DFT results

Calculations on interstitial C next to a vacancy of Nb in NbSi2 [P6222] (in a hole beside the vacant site) with RPBE (remark: not checked against measurements) yield a relative formation energy of C (most stable site = 0) under extreme Nb-rich conditions, at which a native defect forms at no energy cost of 4.03 eV, a relative formation energy of C (most stable site = 0) under extreme Si-rich conditions, at which a native defect forms at no energy cost of 0.00 eV and a relative formation energy of C (most stable site = 0) at chemical potentials midway between the two limits of 1.32 eV.
With r2SCAN, we obtain for C at an interstitial site (Cᵢ) in vanadium disilicide (VSi₂) [P6₂22, #180] (remark: not checked against measurements) a relative formation energy of C (most stable site = 0) under extreme Si-rich conditions, at which a native defect forms at no energy cost of 0.92 eV.
Calculations on interstitial C next to a vacancy of Al in HfAl [Cmcm] (in a hole beside the vacant site) with PBEsol (remark: not checked against measurements; a lower pair with a displaced host atom isn't counted) yield a relative formation energy of C (most stable site = 0) under extreme Hf-rich conditions, at which a native defect forms at no energy cost of 1.51 eV, a relative formation energy of C (most stable site = 0) under extreme Al-rich conditions, at which a native defect forms at no energy cost of 2.67 eV and a relative formation energy of C (most stable site = 0) at chemical potentials midway between the two limits of 2.09 eV.
With PBEsol, we obtain for C at an interstitial site complexed with a vacancy on the Mo sublattice (Cᵢ–V(Mo)) in Al₈Mo₃ [C2/m, #12] (vacancy on the 4i Mo site, in a hole beside the vacant site, cell with β = 101°) (remark: not checked against measurements) a relative formation energy of C (most stable site = 0) under extreme Al-rich conditions, at which a native defect forms at no energy cost of 0.41 eV, a relative formation energy of C (most stable site = 0) under extreme Mo-rich conditions, at which a native defect forms at no energy cost of 2.85 eV and a relative formation energy of C (most stable site = 0) at chemical potentials midway between the two limits of 1.63 eV.